Within transition-state theory on rev-vdW-DF2//r²SCAN+rVV10 (no better than guessing on published processes), the initial uptake of tetrakis(dimethylamido)molybdenum with no inhibitor on Si(100)-(2×1), with one H on each dimer atom versus amorphous SiO2 with 4.1 OH per nm² (precursor at 10 Pa) (remark: this method missed its lab check on sticking probabilities; first steps on ideal surfaces, not a film's selectivity; one patch of a glass that a learned potential made; the slab has a lower form; this approach missed its lab check on selectivity; uptake on H-terminated Si may be too high; uptake on SiO2 may be too high) is found to have a decadic logarithm of the rate of uptake on H-terminated Si normalised to that on SiO2 (150 °C) of -6.1, a decadic logarithm of the rate of uptake on H-terminated Si normalised to that on SiO2 (250 °C) of -5.9 and a decadic logarithm of the rate of uptake on H-terminated Si normalised to that on SiO2 (350 °C) of -5.7.